r2SCAN predicts that BaCaPdO3 (C2/m) has a bulk/shear modulus ratio of 2.07, a speed of longitudinal sound waves of 5.39 km s⁻¹, a shear sound velocity of 2.92 km s⁻¹, a mean sound speed of 3.26 km s⁻¹, a θ_Debye of 391 K and a lower limit of lattice thermal conductivity of 1.0 W/mK. r2SCAN predicts that Zr3Cu2AuAl3 (P-62m) (remark: metallic, and in good metals electrons carry most of the heat) has a bulk/shear modulus ratio of 1.75, a speed of longitudinal sound waves of 5.73 km s⁻¹, a shear sound velocity of 3.26 km s⁻¹, a mean sound speed of 3.63 km s⁻¹, a θ_Debye of 418 K and a lower limit of lattice thermal conductivity of 1.0 W/mK. r2SCAN predicts that La₃Ag₄P₄O₂ (I4/mmm, tetragonal) (remark: metallic, and in good metals electrons carry most of the heat) has a bulk/shear modulus ratio of 2.15, a speed of longitudinal sound waves of 4.47 km s⁻¹, a shear sound velocity of 2.40 km s⁻¹, a mean sound speed of 2.68 km s⁻¹, a θ_Debye of 298 K and a lower limit of lattice thermal conductivity of 0.72 W/mK. r2SCAN gives lithium indium molybdate (C2/c, monoclinic) a bulk/shear modulus ratio of 2.18, a speed of longitudinal sound waves of 6.05 km s⁻¹, a shear sound velocity of 3.23 km s⁻¹, a mean sound speed of 3.61 km s⁻¹, a θ_Debye of 477 K and a lower limit of lattice thermal conductivity of 1.4 W/mK. r2SCAN gives SmCoAsO (P4/nmm, tetragonal) (remark: metallic, and in good metals electrons carry most of the heat) a bulk/shear modulus ratio of 1.93, a speed of longitudinal sound waves of 4.83 km s⁻¹, a shear sound velocity of 2.67 km s⁻¹, a mean sound speed of 2.98 km s⁻¹, a θ_Debye of 352 K and a lower limit of lattice thermal conductivity of 0.89 W/mK. r2SCAN+rVV10 predicts that ZrSnS₄ (Pmn2₁, orthorhombic) has a bulk/shear modulus ratio of 1.74, a speed of longitudinal sound waves of 3.92 km s⁻¹, a shear sound velocity of 2.23 km s⁻¹, a mean sound speed of 2.48 km s⁻¹, a θ_Debye of 259 K and a lower limit of lattice thermal conductivity of 0.57 W/mK. r2SCAN gives CaCu₇O₁₂ (Im-3, cubic) (remark: metallic, and in good metals electrons carry most of the heat) a bulk/shear modulus ratio of 2.54, a speed of longitudinal sound waves of 7.09 km s⁻¹, a shear sound velocity of 3.60 km s⁻¹, a mean sound speed of 4.04 km s⁻¹, a θ_Debye of 570 K and a lower limit of lattice thermal conductivity of 1.8 W/mK. r2SCAN gives Rb2Zn(N3)4 (Pca21) a bulk/shear modulus ratio of 2.09, a speed of longitudinal sound waves of 3.11 km s⁻¹, a shear sound velocity of 1.68 km s⁻¹, a mean sound speed of 1.88 km s⁻¹, a θ_Debye of 219 K and a lower limit of lattice thermal conductivity of 0.55 W/mK. r2SCAN+rVV10 predicts that Y₂ZrSb₃ (I4/mmm, tetragonal) (remark: metallic, and in good metals electrons carry most of the heat) has a bulk/shear modulus ratio of 1.69, a speed of longitudinal sound waves of 4.63 km s⁻¹, a shear sound velocity of 2.66 km s⁻¹, a mean sound speed of 2.96 km s⁻¹, a θ_Debye of 291 K and a lower limit of lattice thermal conductivity of 0.61 W/mK. r2SCAN+rVV10 gives PtTeSe₄ (C2/m, monoclinic) a bulk/shear modulus ratio of 2.17, a speed of longitudinal sound waves of 2.83 km s⁻¹, a shear sound velocity of 1.51 km s⁻¹, a mean sound speed of 1.69 km s⁻¹, a θ_Debye of 172 K and a lower limit of lattice thermal conductivity of 0.38 W/mK. r2SCAN+rVV10 predicts that C₁₀H₁₀CoI (Cmcm, orthorhombic) has a bulk/shear modulus ratio of 1.82, a speed of longitudinal sound waves of 2.92 km s⁻¹, a shear sound velocity of 1.64 km s⁻¹, a mean sound speed of 1.83 km s⁻¹, a θ_Debye of 247 K and a lower limit of lattice thermal conductivity of 0.71 W/mK. r2SCAN gives LaMgAg₄In₂ (R-3m, rhombohedral) (remark: metallic, and in good metals electrons carry most of the heat) a bulk/shear modulus ratio of 3.15, a speed of longitudinal sound waves of 3.56 km s⁻¹, a shear sound velocity of 1.68 km s⁻¹, a mean sound speed of 1.89 km s⁻¹, a θ_Debye of 202 K and a lower limit of lattice thermal conductivity of 0.49 W/mK.